Calculated properties

Within DFT-r2SCAN, an O atom (bonded to 1 Ga and 2 Zn at 1.82 to 2.01 Å) in non-crystalline In–Ga–Zn oxide with [In]:[Ga]:[Zn] = 1:4:1 (defect-free, quenched sample 3) (remark: such values missed their lab check; a learned potential made the glass) is found to have a nuclear quadrupole coupling constant C_Q of ¹⁷O of -3.27 MHz and an electric field gradient asymmetry parameter of 0.76.
A Si dopant on an Al site complexed with an Y dopant on an Al site (SiAl–YAl) in 2H-AlN (charge 0, spin 1/2, about C1 symmetry, nucleus: N with 1 Si at 1.81 Å and 3 Al at 1.90 to 1.96 Å, 1.81 Å from the atom with the most spin) was studied in DFT-HSE06, where its nitrogen-14 hyperfine interaction tensor eigenvalue closest to zero equals 43.9 MHz, its ¹⁴N A-tensor eigenvalue of intermediate magnitude equals 44.0 MHz, its ¹⁴N HFC tensor principal value of greatest magnitude equals 52.1 MHz and its core contribution to A_iso(¹⁴N) equals -1.80 MHz.